Calculated properties

reaction Mo(PhEt)2* → Mo(cyclo[C(CHCH3)CHCHCHCHCH])(PhEt)* + H* on Mo(110) precovered with 1.1 PhEt per nm², 1.75 nm² cell, PhEt: ethylbenzene by r²SCAN+rVV10//rev-vdW-DF2 (remark: the same calculation in rev-vdW-DF2 missed its lab check on clean surfaces' barriers) → reaction barrier measured from the adsorbed reactant 0.22 eV, TS energy shift, covered minus clean surface, gas-referenced 0.29 eV
RuH(PF₂)₂* dissociation into RuH(PF₂)* and PF₂* on Ru(0001) by RPBE//rev-vdW-DF2 (remark: an earlier saddle may be higher) → reaction barrier measured from the adsorbed reactant 0.41 eV